Within LDA, AsCdPSn (space group I2$_1$2$_1$2$_1$) (remark: doubtful: it includes the strain energy of another functional's geometry) is found to have a formation energy referenced to the I$\bar{4}$2d phases of CdSnP$_2$ and CdSnAs$_2$ of 3.931 meV/atom.